Computed values

hydroxylated m-ZrO2 (-111) facet with 4.5 bridging OH groups per nm², ordered monolayer of the silanetriol C8H20O3Si (O-H* + R-Si(OH)3 → O-Si(OH)2R* + H2O, R = octyl), Γ = 2.25 molecules nm⁻², 1/cell
functional: optB88-vdW on rev-vdW-DF2 geometries
remark: this kind of calculation missed its lab check; such changes were mostly too negative; the silanes aren't cross-linked; protons moved, so the layer isn't quite the equation's product; includes a rearrangement of the surface
work function shift relative to the uncoated surface, from the vacuum potential step in the absence of band bending: -0.62 eV

clean iridium (111) surface, ordered monolayer of the alkyne C10H18 (R-C≡CH → RCC* + ½ H2, R = octyl), Γ = 4.49 molecules nm⁻², 2/cell
functional: r2SCAN+rVV10 on rev-vdW-DF2 geometries
remark: this kind of calculation missed its lab check; such changes were mostly too negative
work function shift relative to the uncoated surface: -1.90 eV